DFT results

Compound  Space group  Functional  ε_∞ (r2SCAN)
spinel sodium tungstate  -  r²SCAN  2.73
Sr3Be4N4Te  P4/nbm  r²SCAN  5.35
AlRhF6  R-3, rhombohedral  r²SCAN  2.69
YScO2Te  Cmcm  r²SCAN  7.17
silicon disulfide  C2, monoclinic  r²SCAN  3.16
lead uranate  R-3m, rhombohedral  r²SCAN  7.13
Zn2GaAl3O8  R-3m, rhombohedral  r²SCAN  3.37
matlockite (lead chlorofluoride)  -  r²SCAN  4.36
kieserite-type MgSeO4·H2O  -  r²SCAN  2.59
TaSe2I2  P-1, triclinic  r²SCAN  7.19
Rb3BrCl2  P4/mmm, tetragonal  r²SCAN  2.66
double perovskite Ca2AlTaO6  -  r²SCAN  4.00
strontium disulfide  I4/mcm, tetragonal  r²SCAN  5.00
Y2O2BrCl  P4mm  r²SCAN  3.76
RbBa3(N3)Te3  P2/m, monoclinic  r²SCAN  4.37
CsBi2F7  Immm, orthorhombic  r²SCAN  2.74